## BiPtTe [P2_13]
r²SCAN+rVV10 results
shear modulus of elasticity: 38 GPa
elastic modulus (E): 102 GPa

## Al5As3S3 [Cm]
r²SCAN+rVV10 results
shear modulus of elasticity: 34 GPa
elastic modulus (E): 85 GPa

## Hf3PtN [Cmcm]
r²SCAN results
shear modulus of elasticity: 100 GPa
elastic modulus (E): 257 GPa

## MgHf4N5 [I4/m]
r²SCAN results
shear modulus of elasticity: 183 GPa
elastic modulus (E): 444 GPa

## CuBeGaSe3 [Cc]
r²SCAN results
shear modulus of elasticity: 38 GPa
elastic modulus (E): 98 GPa

## SrAuGa [Pnma]
r²SCAN+rVV10 results
shear modulus of elasticity: 24 GPa
elastic modulus (E): 64 GPa

## Bi3SbS6 [P2_1/m]
r²SCAN+D4 results
shear modulus of elasticity: 11 GPa
elastic modulus (E): 30 GPa

## YNiCuSi2 [I-4m2]
r²SCAN results
shear modulus of elasticity: 78 GPa
elastic modulus (E): 196 GPa

## CaTi2O4 [Cmcm]
r²SCAN results
shear modulus of elasticity: 98 GPa
elastic modulus (E): 252 GPa

## ScNiCu2 [I4/mmm]
r²SCAN results
shear modulus of elasticity: 35 GPa
elastic modulus (E): 97 GPa

## In3GeO6 [Cmc2_1]
r²SCAN results
shear modulus of elasticity: 46 GPa
elastic modulus (E): 124 GPa

## paranatrolite (Na2Al2Si3O10·3H2O)
r²SCAN results
shear modulus of elasticity: 28 GPa
elastic modulus (E): 71 GPa

## CaSb2Te4 [R-3m]
r²SCAN+rVV10 results
shear modulus of elasticity: 20 GPa
elastic modulus (E): 50 GPa

## triclinic dimagnesium diborate
r²SCAN results
shear modulus of elasticity: 66 GPa
elastic modulus (E): 170 GPa
experiment: Mg2B2O5 (phase not stated): Young's modulus = 264.6 GPa (single crystal, whisker, along its axis)

## LaSm3 [P6_3/mmc]
r²SCAN results
shear modulus of elasticity: 18 GPa
elastic modulus (E): 45 GPa

## Ta2Mo2C3 [R-3m]
r²SCAN results
shear modulus of elasticity: 146 GPa
elastic modulus (E): 376 GPa

## Ti6Ga2C [P-3m1]
r²SCAN results
shear modulus of elasticity: 75 GPa
elastic modulus (E): 188 GPa

## Mg2InTaO6 [R3]
r²SCAN results
shear modulus of elasticity: 79 GPa
elastic modulus (E): 203 GPa

## Li3Hg3Sn [Cmmm]
r²SCAN+rVV10 results
shear modulus of elasticity: 11 GPa
elastic modulus (E): 30 GPa

## Zn2Te3O8 [C2/c]
r²SCAN results
shear modulus of elasticity: 21 GPa
elastic modulus (E): 54 GPa

## Mg9Ge5 [P6_3/m]
r²SCAN results
shear modulus of elasticity: 41 GPa
elastic modulus (E): 99 GPa

## Th2ZnGa3 [Fmmm]
PBEsol results
shear modulus of elasticity: 70 GPa
elastic modulus (E): 171 GPa

## SrIr [Cmcm]
r²SCAN results
shear modulus of elasticity: 26 GPa
elastic modulus (E): 68 GPa

## Nb2CH2 [P-3m1]
PBEsol results
shear modulus of elasticity: 109 GPa
elastic modulus (E): 281 GPa